DFT results

According to r2SCAN+rVV10//rev-vdW-DF2, the reaction RuCp2(g) + 10 HCOOH(g) → Ru(s) + 20 CO(g) + 15 H2(g) (remark: this method missed its lab check, putting depositions too far uphill) has an electronic energy change of the reaction, ΔE of 25.51 eV, a ΔG at 200 °C with each gas at 1 bar of 5.47 eV, a ΔG at 300 °C with each gas at 1 bar of 2.12 eV and a ΔG at 400 °C with each gas at 1 bar of -1.25 eV.

According to rev-vdW-DF2, the reaction RhH(PF3)4(g) + 4 O3(g) → Rh(s) + 4 POF3(g) + 1/2 H2(g) + 4 O2(g) (remark: this method missed its lab check, putting depositions too far uphill) has an electronic energy change of the reaction, ΔE of -14.44 eV, a ΔG at 200 °C with each gas at 1 bar of -16.60 eV, a ΔG at 300 °C with each gas at 1 bar of -17.05 eV and a ΔG at 400 °C with each gas at 1 bar of -17.48 eV.

According to rev-vdW-DF2, the reaction Mo(C6H6)2(g) + 4 O3(g) → Mo(s) + C6H6(g) + 6 CO2(g) + 3 H2(g) (remark: this method missed its lab check, putting depositions too far uphill) has an electronic energy change of the reaction, ΔE of -30.31 eV, a ΔG at 200 °C with each gas at 1 bar of -33.79 eV, a ΔG at 300 °C with each gas at 1 bar of -34.46 eV and a ΔG at 400 °C with each gas at 1 bar of -35.12 eV.

At the r2SCAN+rVV10//rev-vdW-DF2 level, the reaction Ir(CH2CHCH2)3(g) + 9/2 N2H4(g) → Ir(s) + 9 HCN(g) + 12 H2(g) (remark: this method missed its lab check, putting depositions too far uphill) shows an electronic energy change of the reaction, ΔE of 11.22 eV, a ΔG at 200 °C with each gas at 1 bar of -2.12 eV, a ΔG at 300 °C with each gas at 1 bar of -4.25 eV and a ΔG at 400 °C with each gas at 1 bar of -6.42 eV.